[GAM] TiMo3Si2C6 in P3m1, C-site N (site 5 of 6), 1-in-24 replacement (remark: doubtful: the cells may differ in a second way, such as a distortion that only some of them made, so their differences needn't come from the stated change): density of states within about 0.4 eV of the Fermi level = 0.433 states/eV per atom